Compound, Space group, Case, Method, Remark, Result
ordered Sc0.125Al0.875N, Cm, "interstitial chlorine atom, an ordered alloy", DD-RSH-CAM, a lower state may be missing; not converged with the cell's size; this method missed its lab check on levels, emission bandwidth at 300 K for hole capture by a center of charge -1 0.71 eV
ordered In0.125Al0.875N, Cm, "interstitial tungsten atom, an ordered alloy", DD-RSH-CAM, a lower state may be missing; this method missed its lab check on levels, emission bandwidth at 300 K for hole capture by a center of charge +2 0.56 eV
β-Si3N4, P63/m, interstitial Au, HSE06 hybrid DFT, a lower state may be missing; a charge may not be stable; this method missed its lab check on levels, emission bandwidth at 300 K for hole capture by a center of charge 0 0.63 eV